DFT results

Formula, Symmetry, Functional, Remark, Energy of mixing from KMnFeAs2 and NaMnFeAs2 in the Cmme structure [meV/atom]
orthorhombic ordered K0.5Na0.5MnFeAs2, Cmm2, LDA, doubtful: it includes the strain energy of another functional's geometry, 9.468